We ran PBEsol on ordered MgS0.25Se0.5Te0.25 (space group P-4m2) and found that its Voigt–Reuss–Hill shear modulus is 14.11 GPa, its Hill-averaged Young's modulus is 38.42 GPa, its elastic modulus C11 is 71.78 GPa, its elastic modulus C12 is 29.40 GPa and its elastic modulus C13 is 41.23 GPa.